Computed values

Formula	Symmetry	Method	Result
Au2ZnSiS4	I-42m, No. 121	DFT (r2SCAN)	ρ_calc 6.252 g/cm³; mean nearest-neighbour distance 2.265 Å; lattice parameter a 5.288 Å; lattice parameter c 11.70 Å; ⟨d_NN⟩ (Au site, 4-fold coordination) 2.507 Å
Pd3B2	R-3c, No. 167	vdW-DF-C09	average volume per atom 12 Å³ per atom